Simulation summary

rev-vdW-DF2 predicts that the CN(ads) layer on TiSi(210) (Si-term., b < c < a) (A = 0.97 nm²) (remark: not checked against measurements) has a mean formation energy per adsorbate at 9.2 per nm², referenced to CH₄(g), NH₃(g) and H₂(g) of 2.70 eV.
optB88-vdW//rev-vdW-DF2 predicts that NH adsorbed on Si/Ti-terminated Ti₅Si₃(0001) (A = 1.44 nm²) (remark: not checked against measurements; the surface itself rearranges; its magnetic state may differ from rev-vdW-DF2's; the program warned about an electronic state) has an average formation energy per adsorbate with respect to NH₃ and H₂ gases, 12.5 adsorbates/nm² of -0.72 eV and an average formation energy per adsorbate with respect to NH₃ and H₂ gases, 14.6 adsorbates/nm² of -0.65 eV.
optB88-vdW//rev-vdW-DF2 predicts that CH adlayer on the Ni-terminated δ-Ni₂Si(100) surface (lattice parameters b < a < c) (A = 1.05 nm²) (remark: not checked against measurements; the surface itself rearranges; at best metastable in rev-vdW-DF2) has an average formation energy per adsorbate with respect to CH₄ and H₂ gases, 9.6 adsorbates/nm² of 2.11 eV.
optB88-vdW//rev-vdW-DF2 predicts that an adsorbate layer of NH on NiAl(100) with Al termination (A = 1.0 nm²) (remark: not checked against measurements; the surface itself rearranges; lies above a mixture of thinner and denser layers in rev-vdW-DF2) has an average formation energy per adsorbate with respect to NH₃ and H₂ gases, 4.0 adsorbates/nm² of -1.45 eV.
r2SCAN+rVV10//rev-vdW-DF2 gives a C5H5 adsorbate layer on the cobalt (0001) surface (A = 1.33 nm²) (remark: not checked against measurements; at best metastable in rev-vdW-DF2; its magnetic state may differ from rev-vdW-DF2's) an average formation energy per adsorbate with respect to CH₄ and H₂ gases, 3.8 adsorbates/nm² of 5.75 eV.
rev-vdW-DF2 gives NH-covered Al-terminated θ-CuAl₂(001) (A = 1.46 nm²) (remark: not checked against measurements; the surface itself rearranges; at best metastable in rev-vdW-DF2; lies above a mixture of thinner and denser layers in rev-vdW-DF2) an average formation energy per adsorbate with respect to NH₃ and H₂ gases, 12.3 adsorbates/nm² of -0.95 eV.
optB88-vdW//rev-vdW-DF2 gives an adlayer of ZrCp on Si-terminated ZrSi2(021) (axes c < a < b) (A = 1.53 nm²) (remark: not checked against measurements; at best metastable in rev-vdW-DF2; a forced packing, past saturation) an E_form per adsorbate (mean, 6.6 nm⁻², reference states Zr(s), CH₄(g), H₂(g)) of 5.00 eV.
r2SCAN+rVV10//rev-vdW-DF2 gives an adlayer of NH₂ on Al-terminated γ-TiAl(110) (A = 1.37 nm²) (remark: not checked against measurements; at best metastable in rev-vdW-DF2; a forced packing, past saturation; the slab's lower magnetic state isn't used) an average formation energy per adsorbate with respect to NH₃ and H₂ gases, 17.5 adsorbates/nm² of -0.10 eV.
r2SCAN+rVV10//rev-vdW-DF2 gives OH* on Si-terminated tetragonal WSi₂(112) (A = 1.24 nm²) (remark: not checked against measurements; the surface itself rearranges; at best metastable in rev-vdW-DF2; lies above a mixture of thinner and denser layers in rev-vdW-DF2) an average formation energy per adsorbate with respect to H₂O and H₂ gases, 12.9 adsorbates/nm² of -1.11 eV.
optB88-vdW//rev-vdW-DF2 gives P adlayer on the mixed Al/Rh-terminated RhAl(110) surface (A = 1.01 nm²) (remark: not checked against measurements) an average formation energy per adsorbate with respect to PH₃ and H₂ gases, 13.8 adsorbates/nm² of -0.59 eV, an average formation energy per adsorbate with respect to PH₃ and H₂ gases, 14.8 adsorbates/nm² of -0.54 eV and an average formation energy per adsorbate with respect to PH₃ and H₂ gases, 15.8 adsorbates/nm² of -0.45 eV.
RPBE//rev-vdW-DF2 gives an adsorbate layer of (CH₃)₃CN on Mo₅Si₃(110) with Si termination (A = 1.68 nm²) (remark: not checked against measurements; the surface itself rearranges; a forced packing, past saturation) a mean formation energy per adsorbate at 4.8 per nm², referenced to CH₄(g), NH₃(g) and H₂(g) of 4.95 eV.
optB88-vdW//rev-vdW-DF2 gives the CH₃C adlayer on Mo/Si-terminated t-MoSi₂(110) (A = 1.25 nm²) (remark: not checked against measurements) an average formation energy per adsorbate with respect to CH₄ and H₂ gases, 0.8 adsorbates/nm² of 0.93 eV, an average formation energy per adsorbate with respect to CH₄ and H₂ gases, 3.2 adsorbates/nm² of 1.13 eV, an average formation energy per adsorbate with respect to CH₄ and H₂ gases, 5.6 adsorbates/nm² of 1.39 eV, an average formation energy per adsorbate with respect to CH₄ and H₂ gases, 6.4 adsorbates/nm² of 1.52 eV and an average formation energy per adsorbate with respect to CH₄ and H₂ gases, 7.2 adsorbates/nm² of 1.71 eV.
optB88-vdW//rev-vdW-DF2 predicts that N adatom overlayer on Ru(101̄5) (A = 1.35 nm²) (remark: the surface itself rearranges) has a ΔE_f per adsorbate at 14.8 nm^-2 vs. N₂(g), mean of -0.10 eV, a ΔE_f per adsorbate at 18.5 nm^-2 vs. N₂(g), mean of 0.18 eV and a ΔE_f per adsorbate at 19.2 nm^-2 vs. N₂(g), mean of 0.26 eV.
optB88-vdW//rev-vdW-DF2 predicts that an adlayer of PtCp on Pt(111) (A = 1.29 nm²) (remark: not checked against measurements) has an E_form per adsorbate (mean, 0.8 nm⁻², reference states Pt(s), CH₄(g), H₂(g)) of 5.03 eV, an E_form per adsorbate (mean, 3.1 nm⁻², reference states Pt(s), CH₄(g), H₂(g)) of 5.03 eV and an E_form per adsorbate (mean, 5.4 nm⁻², reference states Pt(s), CH₄(g), H₂(g)) of 5.97 eV.
r2SCAN+rVV10//rev-vdW-DF2 predicts that adsorbed layer of C atoms on Si-terminated TaSi₂(101̄2) (A = 1.53 nm²) (remark: not checked against measurements; the surface itself rearranges) has an average formation energy per adsorbate with respect to CH₄ and H₂ gases, 0.7 adsorbates/nm² of 2.09 eV, an average formation energy per adsorbate with respect to CH₄ and H₂ gases, 2.0 adsorbates/nm² of 2.05 eV, an average formation energy per adsorbate with respect to CH₄ and H₂ gases, 3.9 adsorbates/nm² of 2.08 eV, an average formation energy per adsorbate with respect to CH₄ and H₂ gases, 5.9 adsorbates/nm² of 2.13 eV and an average formation energy per adsorbate with respect to CH₄ and H₂ gases, 10.5 adsorbates/nm² of 2.29 eV.
optB88-vdW//rev-vdW-DF2 gives adsorbed SiCl on the (111) surface of nickel (A = 0.85 nm²) (remark: not checked against measurements; a forced packing, past saturation; lies above a mixture of thinner and denser layers in rev-vdW-DF2) a mean formation energy per adsorbate at 11.8 per nm², referenced to SiH₄(g), HCl(g) and H₂(g) of -1.23 eV.
r2SCAN+rVV10//rev-vdW-DF2 predicts that an adsorbate layer of OH on CoSi₂(111) with Si termination (A = 1.12 nm²) (remark: not checked against measurements; the surface itself rearranges; lies above a mixture of thinner and denser layers in rev-vdW-DF2; may be far too high, as forms that rebuild the surface were set aside) has an average formation energy per adsorbate with respect to H₂O and H₂ gases, 16.1 adsorbates/nm² of -0.92 eV.
r2SCAN+rVV10//rev-vdW-DF2 predicts that acetylacetonate adsorbates on molybdenum (110) (1.75 nm² cell, acac: acetylacetonate) (remark: not checked against measurements) has a mean formation energy per adsorbate at 0.6 per nm², referenced to CH₄(g), H₂O(g) and H₂(g) of 2.59 eV, a mean formation energy per adsorbate at 1.1 per nm², referenced to CH₄(g), H₂O(g) and H₂(g) of 2.54 eV, a mean formation energy per adsorbate at 1.7 per nm², referenced to CH₄(g), H₂O(g) and H₂(g) of 2.55 eV, a mean formation energy per adsorbate at 2.3 per nm², referenced to CH₄(g), H₂O(g) and H₂(g) of 2.61 eV and a mean formation energy per adsorbate at 2.9 per nm², referenced to CH₄(g), H₂O(g) and H₂(g) of 2.69 eV.
r2SCAN+rVV10//rev-vdW-DF2 predicts that an adlayer of NiCp on Ni/Si-terminated NiSi(010) (axes b < a < c) (A = 1.16 nm²) (remark: not checked against measurements; a forced packing, past saturation) has an E_form per adsorbate (mean, 4.3 nm⁻², reference states Ni(s), CH₄(g), H₂(g)) of 5.80 eV.
r2SCAN+rVV10//rev-vdW-DF2 predicts that adsorbed layer of I atoms on Si-terminated NiSi₂(111) (A = 1.15 nm²) (remark: not checked against measurements) has a ΔE_f per adsorbate at 6.1 nm^-2 vs. I2(g), mean of -1.31 eV, a ΔE_f per adsorbate at 6.9 nm^-2 vs. I2(g), mean of -1.27 eV and a ΔE_f per adsorbate at 7.8 nm^-2 vs. I2(g), mean of -1.25 eV.
optB88-vdW//rev-vdW-DF2 predicts that C₂H₅ adsorbed on Al/Co-terminated CoAl(110) (A = 0.91 nm²) (remark: not checked against measurements) has an average formation energy per adsorbate with respect to CH₄ and H₂ gases, 7.7 adsorbates/nm² of 1.50 eV and an average formation energy per adsorbate with respect to CH₄ and H₂ gases, 8.8 adsorbates/nm² of 1.73 eV.
rev-vdW-DF2 predicts that an adlayer of atomic O on Si-terminated IrSi(011) (axes b < a < c) (1.57 nm² cell) (remark: not checked against measurements) has a ΔE_f per adsorbate at 0.6 nm^-2 vs. O₂(g), mean of -2.25 eV.
r2SCAN+rVV10//rev-vdW-DF2 predicts that an adsorbed OH layer on Mo–N-terminated β-phase Mo₂N(001) (A = 1.08 nm²) (remark: not checked against measurements) has an average formation energy per adsorbate with respect to H₂O and H₂ gases, 12.0 adsorbates/nm² of -1.13 eV, an average formation energy per adsorbate with respect to H₂O and H₂ gases, 13.0 adsorbates/nm² of -1.03 eV, an average formation energy per adsorbate with respect to H₂O and H₂ gases, 14.8 adsorbates/nm² of -0.78 eV and an average formation energy per adsorbate with respect to H₂O and H₂ gases, 16.7 adsorbates/nm² of -0.56 eV.
optB88-vdW//rev-vdW-DF2 gives OH adlayer/C49-TiSi₂(021) (Si-terminated, a < c < b) (A = 1.36 nm²) (remark: not checked against measurements; the surface itself rearranges; lies above a mixture of thinner and denser layers in rev-vdW-DF2) an average formation energy per adsorbate with respect to H₂O and H₂ gases, 14.7 adsorbates/nm² of -1.15 eV.